DFT results

| formula | system | method | remark | result |
|---|---|---|---|---|
| oxygen vacancy (V_O) close to the interface between amorphous HfO2 and amorphous InGaZn4O7 | site in the amorphous HfO2 film, 5.4 Å off interface 1, CN = 3 (Hf) | HSE | one site in one model; one charge is only metastable; the defect moves or rebonds away from this site; not converged with the cell's size; a lower structure may be missing; this method missed its lab check; includes rebonding | vertical level above valence band of amorphous InGaZn4O7 (charge +1 to +2) 1.67 eV; mass-weighted displacement ΔQ between the charge states (+2/+1) 17.8 amu^½ Å |
| an O vacancy near the interface of amorphous Al2O3 on amorphous InGaZn4O7 | 3.7 Å into the amorphous InGaZn4O7 from interface 1, at a site bonded to 1 In + 3 Zn | HSE | one site in one model; a metastable level; the glass itself may hold the carrier; this method missed its lab check; includes rebonding | vertical level above valence band of amorphous InGaZn4O7 (charge +1 to 0) 2.60 eV; relaxation energy after the vertical transition (charge +1 to 0) 1.00 eV; vertical level above valence band of amorphous InGaZn4O7 (charge 0 to +1) 0.46 eV; relaxation energy after the vertical transition (charge 0 to +1) 1.15 eV; mass-weighted displacement ΔQ between the charge states (+1/0) 8.4 amu^½ Å |